1. rutile TiO$_2$ codoped with 2 Zn_Ti and 4 Ta_Ti per 12 f.u., lowest arrangement found, stress-free, space group Cmmm, the ideal rutile cell's axes a ≤ b: PBEsol on r2SCAN+rVV10 geometries (remark: this method missed its lab check) optical permittivity along a 6.45, optical permittivity along b 6.45, optical permittivity along c 6.93
2. adatom of vanadium on free-standing monolayer 2H-MoS2: hybrid DFT (HSE06) (remark: such sites, shapes and spins missed their lab check) net spin moment (charge +2) 3 μB, distance from the V atom to its nearest neighbour, S (charge +2) 2.41 Å, height of the V atom above the sheet's outer atomic plane (charge +2) 1.55 Å, Bader charge of the V atom (charge +2) 1.36 e, net spin moment (charge +1) 4 μB, distance from the V atom to its nearest neighbour, S (charge +1) 2.39 Å
3. surface reaction NH$_3$* + Cl* → NH$_2$* + HCl* on an Al/Cu-terminated θ-CuAl$_2$(101) slab: harmonic transition-state theory on r2SCAN+rVV10//rev-vdW-DF2 (remark: the same calculation in rev-vdW-DF2 missed its lab check on barriers) log10 of the forward rate constant in s⁻¹ (200 °C, per site at unit coverages) -2.4, log10 of the forward rate constant in s⁻¹ (300 °C, per site at unit coverages) 0.3, log10 of the forward rate constant in s⁻¹ (400 °C, per site at unit coverages) 2.2, log10 of the backward rate constant in s⁻¹ (300 °C, per site at unit coverages) 10.5
4. HfZrO4 in Pc, La on Zr's site next to Sr on Hf's site, polar orthorhombic phase, Hf and Zr in alternate (001) planes, charge 0, spin 1/2, about C1 symmetry, nucleus: Zr with 8 O at 2.03 to 2.59 Å, 2.2 Å from the atom with the most spin: r2SCAN on HSE06 geometries (remark: the defect's images may have set the spin's place) quadrupole coupling eQVzz/h of ⁹¹Zr 40.6 MHz, net spin on the atom (in its Voronoi cell) -0.016 electrons
5. hydroxylated hexagonal La$_2$O$_3$(0001) (10.0 OH/nm²), N atom (in C4H13HfN2O; bonded to 2 C and Hf; accepting an H bond from O; one of 2 alike) of the adsorbed product of the step O-Hf(NMe2)3* + H2O → O-Hf(NMe2)2(OH)* + HNMe2 (earlier: Hf(NMe2)4 binds at O-H and loses NMe2 as HNMe2), surface coverage 0.83 nm⁻²: r2SCAN ΔSCF on r2SCAN+rVV10 geometries (remark: its lab check passed, but had no case like this; one of several forms of this termination; the surface is metastable, as it has a lower form; the product may have lower forms; a little less sure, as it converged slowly) core-level N 1s binding energy (from the vacuum level of the adsorbate-free surface, calibrated to one measured line) 400.92 eV
6. Si(100)-(2×1) with one OH and one H coadsorbed on each dimer in a non-alternating arrangement along the row, C atom (in C3HCoNO4; bonded to O and Co; one of 3 alike) of reacted Co(CO)3(NO) (turned into C3HCoNO4 (with H from the slab, on Si)), surface coverage 0.85 nm⁻²: r2SCAN on r2SCAN+rVV10 geometries (remark: the surface is metastable, as it has a lower form; other products may be lower; less sure, as electrons probably drifted into a level that the hole pulls down) Bader charge of C (with the core hole, counting its charge) 0.48 e, adsorbate's gain of Bader electrons with the core hole (which overstates the charge transfer) 0.40
7. hydroxylated (001)-oriented monoclinic HfO$_2$ surface with 7.6 × 10¹⁴ bridging OH/cm², band of the O-H stretch of hydrogen-bonded OH bonded to two Hf (4 modes per cell), cell area 1.1 nm²: rev-vdW-DF2 (remark: such values missed their lab check in r2SCAN+rVV10) harmonic wavenumber (intensity-weighted mean) 3245 cm-1
8. thermal ALD of RuAl on Al/Ru-terminated RuAl(110) from Ru(tmm)(CO)3, then AlH(CH3)2, doses: 10 Pa for 2 s then 100 Pa for 10 s, with 5 s purges, tmm: trimethylenemethane: a mean-field microkinetic model on r2SCAN+rVV10//rev-vdW-DF2 (worse than guessing on published processes) (remark: this model missed its lab check; the model has no sink for the precursor's carbon, so any that stays limits growth; the slab's lower magnetic state isn't used; the cycles deposit an excess of the co-reactant's metal, with solid C favoured; the co-reactant alone keeps depositing its own metal) net Al growth per cycle (200 °C) 15 atoms/nm², net Ru growth per cycle (200 °C) 0.00 atoms/nm²
9. diamond (100) surface, initially bare with (2×1) symmetric dimers, with 19.8 × 10¹⁴ Cl atoms/cm² adsorbed, reaction 1/2 Cl2(g) → Cl(surface), 1.01 nm² surface cell: rev-vdW-DF2//r2SCAN+rVV10 (remark: r2SCAN+rVV10 missed its lab check on metals; a rebuilt layer, which a real surface needn't reach; r2SCAN+rVV10's magnetism here may be an artefact) mean reaction energy (from zero up to this coverage) -0.67 eV, mean reaction energy (from 15.8 per nm² up to this coverage) 0.29 eV
10. transition state in the aqueous oxidation of the Ge-H bond of GeH3-H by H2O2 with HCl, 3 further explicit waters, etchant at 1 mol/L, its parts already together, one-step oxidation; at this point: Ge-O forms, H-O forms, Ge-H breaks and O-O breaks: B3LYP-D4/C-PCM Ge-H distance (bond to the leaving group) 1.624 Å, magnitude of the imaginary frequency 820 cm-1, Ge-O distance (forming bond) 2.999 Å, angle between the forming bond and the bond to the leaving group 9 degrees
11. fluorinated β-Ga$_2$O$_3$(010) with 2.9 terminal and 8.7 bridging F per nm², surface Ga atom (bonded to 2 O and 2 F, and to 2 Cl of the adsorbate; 0.9 Å below the adsorbate-free surface's top heavy atom) beside reacted HfCl4 (split into Cl3Hf (on F and Ga) and Cl (on Ga)), surface coverage 0.73 nm⁻²: r2SCAN on r2SCAN+rVV10 geometries (remark: the surface is metastable, as it has a lower form; other products may be lower) Bader charge of Ga (ground state) 1.96 e, Bader charge of Ga (with the core hole, counting its charge) 2.29 e
12. ALD surface step Si$_2$H$_6$* + Cl* → SiH$_3$SiH$_2$* + HCl* on Ru(0001) with 5.9 nm⁻² of preadsorbed Cl, surface cell area 1.02 nm²: RPBE//rev-vdW-DF2 (remark: an adsorbate has partly split; it may split as it lands; the barrier may be too high, as the path starts above the reactants' lowest state; a lower path, on which other bonds change too, may exist; the barrier may be too low, as DFT didn't follow the whole path) activation barrier from the separately adsorbed reactants 1.90 eV